LAK + Boltzmann transport with a constant mean free path gives tantalum dihydride (TaH₂) in Fm3̄m (cell and coordinates from the r²SCAN meta-GGA) (remark: the same calculation in r2SCAN missed its lab check) an initial slope dρ_H/dB of the ordinary Hall resistivity at 295 K (negative if electron-like) of -1.71 ×10⁻¹⁰ m³/C. r²SCAN with spin–orbit coupling + Boltzmann transport with a constant relaxation time gives WGe2 in Pnma (r2SCAN structure, axes b < a < c) (remark: the same calculation in r2SCAN missed its lab check on Hall coefficients for a constant mean free path; a component's sign depends on the scattering that is assumed) an ordinary low-field Hall coefficient R_H for B ∥ a at 295 K (negative for electrons) of 21.2 ×10⁻¹⁰ m³/C, an ordinary R_H (B ∥ b, B → 0, 295 K) of -58.7 ×10⁻¹⁰ m³/C, a normal Hall coefficient at 295 K in a weak magnetic field parallel to c (negative for n-type conduction) of -15.4 ×10⁻¹⁰ m³/C and an ordinary ⟨R_H⟩ (295 K, B → 0, orientation average) of -17.6 ×10⁻¹⁰ m³/C.